1. HfZrN2O (I4mm), neutral O vacancy, 25-atom cell: HSE06 theoretical largest Eg near the Fermi energy 1.422 eV, theoretical HOMO-LUMO gap 1.290 eV
2. GeO, free-standing 2D crystal: r²SCAN theoretical largest Eg near the Fermi energy 3.196 eV, theoretical HOMO-LUMO gap 3.196 eV
3. Rb2ZrClBr5 (I4mm), S substituting for Cl, 1 in 4: DD-r²SCANH (remark: doubtful: the cell's symmetry or starting geometry may have kept it from a lower structure) theoretical largest Eg near the Fermi energy 3.042 eV, theoretical HOMO-LUMO gap 3.042 eV
4. β-PbO (Pbcm), Si at the Pb position, 1 out of 16: LDA theoretical largest Eg near the Fermi energy 1.249 eV, theoretical HOMO-LUMO gap 0.639 eV; vs experiment: undoped PbO (β-PbO massicot, orthorhombic, Pbcm): band gap = 2.7 eV
5. CuAuF5 (C2/c), O at the F position (next to 1 Au), 1 out of 20: HSE06+D3(BJ) theoretical largest Eg near the Fermi energy 2.517 eV, theoretical HOMO-LUMO gap 2.517 eV, cell spin magnetic moment 5 μB, maximum local spin moment 0.870 μB
6. In5GaN6 (P2), Zn substituting for In (site 2 of 3), 1 in 10: r²SCANh theoretical largest Eg near the Fermi energy 0.524 eV, theoretical HOMO-LUMO gap 0.000 eV
7. ordered Mg0.125Zn0.875Se0.125Te0.875 (Cm), neutral vacant Zn site (site 1 of 7), 32-atom supercell: HSE06 (remark: doubtful: the run may have ended in a false, metastable or unconverged electronic or spin state) theoretical largest Eg near the Fermi energy 1.809 eV, theoretical HOMO-LUMO gap 0.000 eV
8. RbSnSe2S (P-1): HSE06 theoretical largest Eg near the Fermi energy 2.113 eV, theoretical HOMO-LUMO gap 2.113 eV
9. SrMgH4 (Cmc21), K substituting for Sr, 25% K: GGA-PBEsol theoretical largest Eg near the Fermi energy 2.293 eV, theoretical HOMO-LUMO gap 0.000 eV
10. AgCo2GaF8 (Cmmm), neutral H interstitial, 24-atom cell: r²SCAN (remark: not the ground state) theoretical largest Eg near the Fermi energy 1.174 eV, theoretical HOMO-LUMO gap 0.000 eV
11. ordered CdSn0.5Si0.5O3 (R3), Al at the Sn position, 1 out of 4: DD-RSH-CAM (remark: doubtful: the k-mesh, or the interpolation on it, may be too coarse) theoretical largest Eg near the Fermi energy 3.370 eV, theoretical HOMO-LUMO gap 0.827 eV
12. c-Na3PSe4, Te at the Se position, 1 out of 16: r²SCAN+D3(BJ) theoretical largest Eg near the Fermi energy 1.310 eV, theoretical HOMO-LUMO gap 1.310 eV
13. Sc6InN7 (R-3), neutral vacant Sc site, 28-atom supercell: HSE06 (remark: doubtful: the moment doesn't fit the electron count, so bands are partly filled on this k-mesh) theoretical largest Eg near the Fermi energy 1.309 eV, theoretical HOMO-LUMO gap 0.000 eV, cell spin magnetic moment 2.25 μB, maximum local spin moment 0.442 μB
14. BaMgO2 (P3121): HSE06 theoretical largest Eg near the Fermi energy 4.728 eV, theoretical HOMO-LUMO gap 4.728 eV
15. alpha-cristobalite GeO2 (P4_12_12), neutral vacant Ge site, 24-atom supercell: HSE06 theoretical largest Eg near the Fermi energy 2.714 eV, theoretical HOMO-LUMO gap 2.714 eV, cell spin magnetic moment 4 μB, maximum local spin moment 0.855 μB; vs experiment: undoped GeO2 (rutile, P42/mnm): band gap = 4.6 eV
16. Hf2Pt2AlSb (Fdd2): r²SCANh theoretical largest Eg near the Fermi energy 1.519 eV, theoretical HOMO-LUMO gap 1.519 eV